Relaxed structures from a DFT study of Co on Ga's site at the threading edge (a-type) dislocation in GaN (P63mc)

They can include metastable forms and reference structures, such as a clean host or a free molecule. Learned potentials proposed many of the starting structures, and made any amorphous part.

The defect in the dipole's cell (CoGa339N340, charge -1, net moment 3 μB), relaxed in r2SCAN:
680
Lattice="27.1054 0 -0.0001 1.511 27.6512 -0.0001 0 0 10.3674" pbc="T T T"
Ga 22.86 1.603 -0.001
Ga 12.824 1.764 0
Ga 26.248 1.754 -0.001
Ga 2.556 1.934 -0.001
Ga 9.43 1.943 -0.001
Ga 4.122 4.734 0.002
Ga 7.869 4.75 0.002
Ga 19.522 7.013 0
Ga 22.719 7.037 -0.001
Ga 16.335 7.074 -0.001
Ga 17.974 9.809 0.003
Ga 21.073 9.776 0.003
Ga 14.911 9.945 0.002
Ga 24.164 9.854 0.003
Ga 27.193 10.048 0.003
Ga 11.896 10.13 0.003
Ga 19.518 12.549 0.003
Ga 22.577 12.571 0.003
Ga 16.496 12.697 0.002
Ga 25.586 12.77 0.002
Ga 13.501 12.897 0.001
Ga 1.442 13.06 0.001
Ga 10.527 13.124 0.002
Ga 4.45 13.267 0.002
Ga 7.514 13.286 0.002
Ga 21.035 15.266 0
Ga 18.052 15.43 0
Ga 24.015 15.473 0
Ga 15.078 15.667 0
Ga 26.977 15.771 0.001
Ga 12.08 15.863 0.003
Ga 2.893 15.975 0.004
Ga 9.046 16.015 0.004
Ga 5.967 16.056 0.004
Ga 19.645 18.106 0
Ga 16.73 18.422 0.003
Ga 25.324 18.482 0.003
Ga 13.7 18.606 0.002
Ga 1.267 18.685 0.003
Ga 10.623 18.747 0.003
Ga 4.375 18.796 0.003
Ga 7.505 18.815 0.003
Ga 18.841 21.121 0.018
Ga 23.209 21.141 -0.001
Ga 15.572 21.286 -0.001
Ga 9.116 21.541 0
Ga 5.89 21.557 0
Ga 21.05 23.704 0.029
Ga 17.52 23.892 0.021
Ga 24.549 23.914 0.002
Ga 14.146 24.071 -0.001
Ga 19.348 26.482 0.001
Ga 22.721 26.495 0.002
Ga 15.947 26.655 0.005
Ga 26.14 26.666 0
Ga 2.442 26.842 -0.001
Ga 12.558 26.834 -0.001
N 17.977 9.817 1.948
N 21.077 9.781 1.947
N 24.17 9.861 1.947
N 14.905 9.954 1.949
N 11.877 10.143 1.948
N 27.211 10.057 1.945
N 3.035 10.377 1.927
N 8.942 10.417 1.927
N 5.988 10.65 1.904
N 19.525 12.562 1.938
N 22.572 12.584 1.938
N 16.501 12.704 1.943
N 25.581 12.778 1.941
N 13.506 12.912 1.946
N 1.435 13.069 1.939
N 10.531 13.134 1.941
N 4.437 13.293 1.933
N 7.525 13.313 1.933
N 21.037 15.296 1.92
N 18.044 15.429 1.932
N 24.021 15.477 1.931
N 15.077 15.678 1.944
N 26.973 15.784 1.942
N 12.083 15.877 1.945
N 2.885 15.99 1.942
N 9.055 16.03 1.943
N 5.968 16.068 1.943
N 19.574 18.109 1.91
N 22.484 18.135 1.907
N 16.678 18.425 1.938
N 25.366 18.499 1.938
N 13.675 18.616 1.944
N 1.285 18.695 1.944
N 4.382 18.801 1.947
N 7.507 18.82 1.948
N 10.617 18.755 1.947
N 18.541 21.115 1.91
N 23.47 21.178 1.927
N 15.469 21.294 1.947
N 26.584 21.342 1.946
N 17.439 23.892 1.949
N 19.523 1.532 1.964
N 16.195 1.586 1.965
N 22.866 1.585 1.964
N 12.816 1.75 1.965
N 26.256 1.732 1.964
N 2.562 1.913 1.967
N 9.421 1.926 1.968
N 5.995 2.088 1.974
N 17.882 4.279 1.96
N 21.166 4.267 1.96
N 24.476 4.341 1.961
N 14.588 4.371 1.962
N 0.733 4.499 1.964
N 11.242 4.536 1.965
N 4.169 4.709 1.973
N 7.818 4.726 1.974
N 19.524 7.011 1.955
N 22.734 7.033 1.955
N 16.323 7.075 1.956
N 25.956 7.148 1.956
N 13.121 7.212 1.958
N 2.093 7.363 1.954
N 9.892 7.412 1.955
N 5.212 7.796 1.954
N 6.78 7.807 1.955
N 12.304 21.445 1.951
N 2.679 21.483 1.951
N 9.108 21.537 1.953
N 5.897 21.551 1.953
N 21.159 23.672 1.968
N 24.591 23.907 1.964
N 14.114 24.062 1.959
N 27.966 24.084 1.958
N 4.201 24.224 1.959
N 10.8 24.211 1.959
N 7.505 24.269 1.96
N 19.356 26.451 1.97
N 22.736 26.482 1.969
N 15.932 26.646 1.966
N 26.152 26.644 1.963
N 2.447 26.817 1.963
N 12.55 26.816 1.963
N 5.832 26.969 1.966
N 9.178 26.969 1.966
Ga 19.893 19.965 2.49
Ga 22.125 19.969 2.485
Ga 17.853 0.656 2.589
Ga 21.199 0.675 2.591
Ga 14.473 0.822 2.592
Ga 24.588 0.827 2.592
Ga 0.889 1.001 2.593
Ga 11.087 1.001 2.593
Ga 4.309 1.171 2.591
Ga 7.682 1.171 2.591
Ga 16.22 3.431 2.592
Ga 19.52 3.376 2.592
Ga 22.833 3.425 2.592
Ga 12.883 3.586 2.593
Ga 26.187 3.567 2.593
Ga 2.484 3.752 2.597
Ga 9.501 3.767 2.597
Ga 5.996 3.966 2.598
Ga 17.909 6.12 2.594
Ga 21.135 6.107 2.593
Ga 14.687 6.214 2.593
Ga 24.374 6.179 2.593
Ga 0.529 6.334 2.592
Ga 11.45 6.376 2.592
Ga 3.818 6.531 2.594
Ga 8.175 6.552 2.595
Ga 19.519 8.849 2.596
Ga 16.402 8.916 2.597
Ga 22.649 8.87 2.596
Ga 25.756 8.983 2.598
Ga 13.324 9.055 2.597
Ga 1.699 9.188 2.599
Ga 10.291 9.245 2.599
Ga 4.61 9.553 2.593
Ga 7.378 9.569 2.592
Ga 21.056 11.612 2.595
Ga 17.979 11.651 2.595
Ga 24.129 11.694 2.595
Ga 14.945 11.799 2.595
Ga 27.15 11.899 2.594
Ga 11.945 11.995 2.595
Ga 3.006 12.199 2.595
Ga 8.972 12.239 2.595
Ga 5.987 12.406 2.595
Ga 19.511 14.383 2.591
Ga 22.572 14.404 2.591
Ga 16.498 14.541 2.592
Ga 25.579 14.612 2.591
Ga 13.521 14.763 2.593
Ga 1.435 14.901 2.594
Ga 10.527 14.968 2.594
Ga 4.445 15.099 2.596
Ga 7.505 15.119 2.596
Ga 21.033 17.1 2.574
Ga 18.056 17.255 2.583
Ga 24.008 17.299 2.585
Ga 15.124 17.528 2.591
Ga 26.934 17.622 2.592
Ga 12.111 17.717 2.593
Ga 2.859 17.814 2.594
Ga 5.95 17.891 2.595
Ga 9.05 17.855 2.594
Ga 16.974 20.259 2.578
Ga 25.076 20.318 2.583
Ga 13.852 20.452 2.585
Ga 28.22 20.52 2.586
Ga 4.305 20.629 2.59
Ga 10.688 20.587 2.589
Ga 7.502 20.65 2.59
Co 19.171 22.92 2.578
Ga 22.915 22.955 2.578
Ga 15.761 23.121 2.576
Ga 26.324 23.16 2.582
Ga 2.564 23.313 2.587
Ga 12.429 23.278 2.585
Ga 5.864 23.385 2.589
Ga 9.143 23.372 2.588
Ga 21.051 25.522 2.584
Ga 17.598 25.686 2.586
Ga 24.479 25.734 2.586
Ga 14.208 25.891 2.586
Ga 27.888 25.913 2.589
Ga 4.168 26.063 2.589
Ga 7.507 26.111 2.589
Ga 10.838 26.051 2.589
N 17.913 6.127 4.547
N 21.129 6.115 4.547
N 14.711 6.215 4.546
N 24.35 6.184 4.546
N 0.448 6.325 4.543
N 11.534 6.363 4.543
N 3.561 6.491 4.523
N 8.437 6.51 4.524
N 19.516 8.843 4.54
N 16.403 8.905 4.54
N 22.643 8.864 4.54
N 13.341 9.04 4.54
N 25.741 8.971 4.538
N 1.661 9.168 4.534
N 10.332 9.222 4.536
N 4.538 9.538 4.505
N 7.453 9.554 4.505
N 17.968 11.632 4.535
N 21.056 11.596 4.534
N 24.139 11.676 4.534
N 14.938 11.781 4.537
N 27.156 11.883 4.535
N 11.941 11.975 4.539
N 3.002 12.192 4.526
N 8.977 12.232 4.527
N 5.988 12.37 4.515
N 19.499 14.35 4.522
N 22.587 14.373 4.522
N 16.492 14.526 4.531
N 25.588 14.599 4.53
N 13.514 14.743 4.538
N 1.443 14.889 4.533
N 10.52 14.955 4.536
N 4.451 15.081 4.531
N 7.498 15.101 4.531
N 21.037 17.017 4.491
N 18.081 17.245 4.514
N 23.99 17.291 4.514
N 15.143 17.514 4.537
N 26.921 17.61 4.535
N 12.115 17.704 4.54
N 2.855 17.805 4.538
N 9.046 17.845 4.539
N 5.947 17.883 4.539
N 20.243 19.861 4.542
N 21.813 19.873 4.536
N 17.128 20.248 4.543
N 24.939 20.304 4.54
N 13.897 20.447 4.546
N 28.18 20.52 4.545
N 4.293 20.633 4.546
N 10.698 20.587 4.546
N 7.5 20.653 4.546
N 17.849 0.696 4.557
N 21.201 0.703 4.559
N 14.472 0.851 4.557
N 24.589 0.855 4.556
N 0.889 1.031 4.557
N 11.086 1.027 4.558
N 4.314 1.205 4.562
N 7.676 1.204 4.562
N 19.521 3.397 4.553
N 22.831 3.446 4.553
N 16.219 3.453 4.554
N 12.889 3.602 4.554
N 26.179 3.587 4.554
N 2.471 3.767 4.561
N 9.513 3.779 4.562
N 5.996 4.027 4.574
N 19.221 22.951 4.627
N 22.874 22.962 4.562
N 15.78 23.128 4.555
N 26.305 23.171 4.553
N 2.558 23.33 4.551
N 12.435 23.291 4.551
N 5.862 23.4 4.551
N 9.142 23.385 4.551
N 21.041 25.583 4.566
N 17.605 25.74 4.557
N 24.474 25.759 4.556
N 14.207 25.918 4.554
N 27.887 25.941 4.554
N 4.171 26.091 4.556
N 7.505 26.133 4.555
N 10.833 26.076 4.555
Ga 4.884 7.714 5.088
Ga 7.111 7.729 5.09
Ga 19.521 1.548 5.181
Ga 16.193 1.605 5.181
Ga 22.86 1.602 5.182
Ga 12.824 1.764 5.183
Ga 26.248 1.754 5.183
Ga 2.556 1.934 5.183
Ga 9.43 1.943 5.183
Ga 5.997 2.119 5.181
Ga 17.883 4.289 5.182
Ga 21.162 4.279 5.182
Ga 14.595 4.381 5.18
Ga 24.466 4.354 5.181
Ga 0.711 4.509 5.179
Ga 11.266 4.542 5.179
Ga 4.122 4.734 5.185
Ga 7.869 4.75 5.186
Ga 19.522 7.013 5.183
Ga 22.719 7.037 5.183
Ga 16.335 7.074 5.183
Ga 25.91 7.148 5.181
Ga 13.168 7.208 5.181
Ga 1.946 7.353 5.181
Ga 10.043 7.399 5.182
Ga 17.974 9.809 5.186
Ga 21.073 9.776 5.186
Ga 14.911 9.945 5.186
Ga 24.164 9.854 5.187
Ga 27.193 10.048 5.186
Ga 11.896 10.13 5.186
Ga 3.012 10.376 5.182
Ga 8.969 10.415 5.182
Ga 5.989 10.574 5.17
Ga 19.518 12.549 5.186
Ga 22.578 12.571 5.187
Ga 16.496 12.697 5.185
Ga 25.586 12.77 5.185
Ga 13.501 12.897 5.185
Ga 1.442 13.06 5.185
Ga 10.527 13.124 5.186
Ga 4.45 13.267 5.185
Ga 7.514 13.286 5.186
Ga 21.036 15.265 5.183
Ga 18.052 15.43 5.182
Ga 24.015 15.474 5.183
Ga 15.079 15.667 5.184
Ga 26.977 15.771 5.185
Ga 12.08 15.864 5.187
Ga 2.893 15.975 5.187
Ga 9.046 16.015 5.188
Ga 5.967 16.056 5.187
Ga 19.645 18.105 5.175
Ga 22.411 18.121 5.177
Ga 16.733 18.424 5.183
Ga 25.323 18.483 5.186
Ga 13.701 18.607 5.186
Ga 1.267 18.686 5.187
Ga 10.623 18.747 5.187
Ga 4.375 18.796 5.187
Ga 7.505 18.816 5.187
Ga 18.858 21.137 5.179
Ga 23.205 21.143 5.175
Ga 15.579 21.289 5.175
Ga 26.496 21.335 5.179
Ga 12.34 21.447 5.181
Ga 2.652 21.489 5.182
Ga 9.117 21.541 5.184
Ga 5.891 21.557 5.184
Ga 21.009 23.689 5.183
Ga 17.554 23.883 5.18
Ga 24.541 23.913 5.183
Ga 14.152 24.071 5.178
Ga 27.947 24.101 5.182
Ga 4.197 24.242 5.182
Ga 10.811 24.225 5.182
Ga 7.507 24.283 5.183
Ga 19.35 26.481 5.176
Ga 22.718 26.49 5.179
Ga 15.949 26.652 5.18
Ga 26.138 26.665 5.183
Ga 2.442 26.842 5.183
Ga 12.559 26.833 5.182
Ga 5.835 26.992 5.182
Ga 9.178 26.989 5.182
N 19.523 1.531 7.147
N 16.194 1.586 7.148
N 22.862 1.578 7.148
N 12.818 1.746 7.148
N 26.254 1.73 7.148
N 17.883 4.279 7.144
N 21.166 4.266 7.144
N 24.475 4.338 7.145
N 14.587 4.371 7.146
N 0.732 4.498 7.148
N 11.243 4.535 7.149
N 19.524 7.01 7.139
N 22.734 7.033 7.139
N 16.323 7.074 7.14
N 25.956 7.147 7.14
N 13.121 7.212 7.141
N 2.093 7.362 7.138
N 9.892 7.412 7.139
N 5.211 7.796 7.138
N 6.78 7.807 7.138
N 17.977 9.817 7.132
N 21.077 9.781 7.131
N 24.17 9.861 7.13
N 14.906 9.954 7.133
N 11.877 10.144 7.131
N 27.211 10.056 7.129
N 3.035 10.377 7.111
N 8.942 10.418 7.111
N 5.988 10.65 7.088
N 19.525 12.562 7.122
N 22.572 12.584 7.121
N 16.502 12.705 7.127
N 25.581 12.778 7.125
N 13.507 12.914 7.13
N 1.435 13.069 7.123
N 10.531 13.135 7.125
N 4.437 13.293 7.116
N 7.525 13.314 7.117
N 21.036 15.296 7.104
N 18.045 15.43 7.115
N 24.021 15.475 7.115
N 15.08 15.682 7.128
N 26.973 15.784 7.125
N 12.085 15.878 7.128
N 2.885 15.99 7.125
N 9.055 16.031 7.127
N 5.968 16.069 7.126
N 19.571 18.109 7.09
N 22.485 18.13 7.089
N 16.687 18.436 7.12
N 25.364 18.499 7.121
N 13.68 18.619 7.128
N 1.285 18.696 7.127
N 4.382 18.801 7.13
N 7.508 18.82 7.131
N 10.619 18.756 7.131
N 18.581 21.148 7.12
N 23.468 21.175 7.106
N 15.483 21.297 7.126
N 26.581 21.342 7.13
N 12.31 21.446 7.134
N 2.679 21.484 7.135
N 9.111 21.537 7.137
N 5.897 21.551 7.137
N 24.568 23.903 7.147
N 14.13 24.062 7.141
N 27.96 24.083 7.142
N 4.2 24.224 7.143
N 10.805 24.21 7.143
N 7.506 24.269 7.144
N 15.938 26.637 7.146
N 26.147 26.64 7.147
N 2.446 26.816 7.146
N 12.553 26.814 7.146
N 5.832 26.968 7.149
N 9.179 26.968 7.149
N 2.562 1.912 7.151
N 9.422 1.925 7.151
N 5.995 2.088 7.158
N 4.169 4.708 7.157
N 7.818 4.726 7.158
N 21.048 23.641 7.171
N 17.504 23.884 7.157
N 19.353 26.458 7.15
N 22.722 26.465 7.151
Ga 19.908 19.938 7.682
Ga 22.136 19.96 7.67
Ga 17.853 0.663 7.774
Ga 21.195 0.669 7.774
Ga 14.474 0.82 7.775
Ga 24.586 0.824 7.775
Ga 0.889 1 7.777
Ga 11.088 1 7.777
Ga 4.309 1.171 7.774
Ga 7.682 1.171 7.774
Ga 16.219 3.432 7.776
Ga 19.521 3.376 7.776
Ga 22.831 3.422 7.776
Ga 12.883 3.584 7.777
Ga 26.186 3.566 7.777
Ga 2.483 3.751 7.781
Ga 9.501 3.766 7.781
Ga 5.996 3.965 7.782
Ga 17.909 6.12 7.777
Ga 21.135 6.106 7.777
Ga 14.687 6.213 7.777
Ga 24.374 6.178 7.777
Ga 0.529 6.333 7.776
Ga 11.45 6.375 7.776
Ga 3.818 6.531 7.778
Ga 8.176 6.551 7.779
Ga 19.519 8.849 7.78
Ga 16.402 8.916 7.78
Ga 22.649 8.87 7.78
Ga 25.756 8.983 7.781
Ga 13.324 9.056 7.781
Ga 1.699 9.188 7.782
Ga 10.291 9.245 7.782
Ga 4.61 9.553 7.776
Ga 7.378 9.569 7.776
Ga 21.056 11.611 7.778
Ga 17.979 11.651 7.779
Ga 24.129 11.694 7.779
Ga 14.945 11.799 7.779
Ga 27.15 11.899 7.778
Ga 11.946 11.996 7.778
Ga 3.006 12.199 7.778
Ga 8.972 12.24 7.778
Ga 5.987 12.406 7.778
Ga 19.51 14.382 7.775
Ga 22.572 14.404 7.775
Ga 16.498 14.541 7.776
Ga 25.579 14.611 7.775
Ga 13.523 14.765 7.776
Ga 1.435 14.901 7.777
Ga 10.528 14.968 7.778
Ga 4.445 15.099 7.78
Ga 7.506 15.119 7.78
Ga 21.033 17.097 7.758
Ga 18.056 17.253 7.769
Ga 24.009 17.296 7.769
Ga 15.129 17.533 7.774
Ga 26.934 17.622 7.776
Ga 12.114 17.718 7.776
Ga 2.859 17.814 7.778
Ga 5.951 17.891 7.778
Ga 9.051 17.856 7.778
Ga 16.978 20.264 7.768
Ga 25.077 20.317 7.768
Ga 13.858 20.454 7.768
Ga 28.219 20.521 7.77
Ga 4.305 20.629 7.773
Ga 10.691 20.588 7.772
Ga 7.503 20.65 7.774
Ga 19.157 22.911 7.778
Ga 22.906 22.935 7.77
Ga 15.763 23.117 7.765
Ga 26.317 23.158 7.766
Ga 2.562 23.312 7.77
Ga 12.435 23.278 7.769
Ga 5.864 23.384 7.772
Ga 9.145 23.371 7.772
Ga 21.036 25.537 7.773
Ga 17.6 25.71 7.775
Ga 24.474 25.73 7.773
Ga 14.209 25.891 7.773
Ga 27.886 25.912 7.773
Ga 4.168 26.063 7.773
Ga 7.507 26.111 7.773
Ga 10.839 26.05 7.773
N 17.849 0.696 9.742
N 21.201 0.703 9.74
N 14.471 0.85 9.739
N 24.589 0.856 9.739
N 0.889 1.031 9.741
N 11.085 1.027 9.741
N 4.313 1.205 9.745
N 7.676 1.204 9.745
N 19.521 3.397 9.737
N 22.831 3.446 9.736
N 16.219 3.453 9.737
N 12.889 3.602 9.738
N 26.179 3.587 9.737
N 2.471 3.767 9.745
N 9.513 3.779 9.746
N 17.913 6.127 9.731
N 21.129 6.115 9.731
N 14.711 6.215 9.73
N 24.35 6.184 9.729
N 0.448 6.325 9.726
N 11.534 6.363 9.727
N 3.561 6.491 9.707
N 8.437 6.51 9.708
N 19.516 8.843 9.724
N 16.403 8.905 9.724
N 22.643 8.864 9.723
N 13.341 9.04 9.723
N 25.741 8.971 9.721
N 1.661 9.168 9.718
N 10.332 9.221 9.719
N 4.538 9.538 9.688
N 7.453 9.554 9.689
N 17.968 11.632 9.718
N 21.056 11.596 9.718
N 24.139 11.676 9.717
N 14.938 11.781 9.721
N 27.156 11.883 9.719
N 11.941 11.975 9.722
N 3.002 12.192 9.71
N 8.977 12.232 9.711
N 5.988 12.37 9.699
N 19.499 14.351 9.706
N 22.587 14.373 9.706
N 16.492 14.526 9.715
N 25.588 14.599 9.714
N 13.514 14.743 9.721
N 1.443 14.889 9.716
N 10.52 14.955 9.719
N 4.451 15.081 9.714
N 7.498 15.101 9.715
N 21.036 17.018 9.674
N 18.082 17.247 9.699
N 23.99 17.291 9.698
N 15.142 17.513 9.719
N 26.921 17.61 9.718
N 12.114 17.704 9.723
N 2.855 17.805 9.721
N 9.045 17.845 9.723
N 5.947 17.883 9.722
N 20.244 19.862 9.723
N 21.816 19.873 9.721
N 17.116 20.245 9.718
N 24.94 20.304 9.724
N 13.894 20.446 9.728
N 28.18 20.52 9.728
N 4.293 20.633 9.729
N 10.697 20.587 9.729
N 7.499 20.653 9.729
N 22.883 22.958 9.735
N 15.769 23.123 9.729
N 26.308 23.171 9.734
N 2.559 23.33 9.734
N 12.432 23.291 9.733
N 5.862 23.4 9.734
N 9.141 23.385 9.734
N 21.04 25.586 9.745
N 17.604 25.743 9.739
N 24.475 25.759 9.74
N 14.206 25.917 9.738
N 27.887 25.941 9.738
N 4.171 26.091 9.739
N 7.505 26.133 9.738
N 10.832 26.076 9.739
N 5.996 4.027 9.758
N 19.212 22.945 9.751
Ga 4.884 7.714 10.272
Ga 7.111 7.729 10.273
Ga 19.521 1.549 10.366
Ga 16.192 1.605 10.366
Ga 5.997 2.119 10.364
Ga 17.883 4.289 10.366
Ga 21.162 4.279 10.366
Ga 14.595 4.381 10.364
Ga 24.466 4.355 10.365
Ga 0.711 4.51 10.363
Ga 11.265 4.542 10.362
Ga 25.91 7.148 10.365
Ga 13.168 7.208 10.364
Ga 1.946 7.353 10.365
Ga 10.043 7.399 10.365
Ga 3.012 10.376 10.365
Ga 8.969 10.415 10.366
Ga 5.989 10.574 10.354
Ga 22.412 18.12 10.363
Ga 26.498 21.335 10.364
Ga 12.338 21.446 10.366
Ga 2.652 21.489 10.366
Ga 27.949 24.101 10.365
Ga 4.197 24.243 10.366
Ga 10.809 24.225 10.365
Ga 7.506 24.283 10.366
Ga 5.835 26.992 10.366
Ga 9.178 26.989 10.366
